TiN(111), with a full layer of NH in the places of the next N, reaction N-H* + SiH2(NEt2)2 → N-SiH2(NEt2)* + HNEt2 (first ligand exchange), 0.93 nm² cell | r²SCAN+rVV10 | d(Si-N) of the new bond, product 1.76 angstrom